| compound | system | theory | shortest bond from adsorbate C to surface Y [Å] | shortest bond from adsorbate N to surface Y [Å] | largest Si-N bond length change upon adsorption [Å] | largest C-N bond length change upon adsorption [Å] | largest Si-C bond length change upon adsorption [Å] |
|---|---|---|---|---|---|---|---|
| SiMe2(NMe2)2 adsorbed on bare bixbyite Y2O3(111) | coverage 0.52 per nm², intact | r2SCAN+rVV10 | 3.05 | 2.68 | 0.072 | 0.030 | -0.018 |